DFT results

GGA-PBEsol run on Zn3Si (space group Pmmm, orthorhombic), fixed Cu3Si cell finished: electron-phonon resistivity at 300 K = 3 uOhm cm
GGA-PBEsol run on ZnNiLaGe2 (space group I-4m2, tetragonal), fixed LaPdZnGe2 cell finished: electron-phonon resistivity at 300 K = 32 uOhm cm
r²SCAN run on Cu3Pt2Mo3 (space group P-4m2, tetragonal) finished: electron-phonon resistivity at 300 K = 34 uOhm cm
r²SCAN run on TiRu3B (space group Pm-3m) finished: electron-phonon resistivity at 300 K = 17 uOhm cm
r²SCAN run on ordered Hf0.5Zr0.5Cu (space group P4mm, tetragonal) finished: electron-phonon resistivity at 300 K = 20 uOhm cm
r²SCAN run on CoNi4Al5 (space group P4/mmm) finished: electron-phonon resistivity at 300 K = 8 uOhm cm
r²SCAN run on Zr2HfSc (space group Cmmm, orthorhombic) finished: electron-phonon resistivity at 300 K = 69 uOhm cm
r²SCAN run on Cu2YLa (space group Amm2, orthorhombic) finished: electron-phonon resistivity at 300 K = 69 uOhm cm
GGA-PBEsol run on SnLa3 (space group Pm-3m, cubic) finished: electron-phonon resistivity at 300 K = 79 uOhm cm
r²SCAN run on Hf3C2N (space group P-3m1, trigonal) finished: electron-phonon resistivity at 300 K = 10 uOhm cm
GGA-PBEsol run on AlGaV4N2 (space group P-6m2, hexagonal) finished: electron-phonon resistivity at 300 K = 27 uOhm cm
r²SCAN run on AuPtRhSc (space group Pmmm, orthorhombic) finished: electron-phonon resistivity at 300 K = 21 uOhm cm
r²SCAN run on ZnAl (space group Cm, monoclinic) finished: electron-phonon resistivity at 300 K = 4 uOhm cm
r²SCAN run on W2Ta2CN3 (space group Pmm2, orthorhombic) finished: electron-phonon resistivity at 300 K = 21 uOhm cm
GGA-PBEsol run on Al2Cu2NiPtTi2 (space group P-4m2, tetragonal) finished: electron-phonon resistivity at 300 K = 65 uOhm cm
GGA-PBEsol run on Pt2YLaB2N2 (space group P4mm, tetragonal) finished: electron-phonon resistivity at 300 K = 30 uOhm cm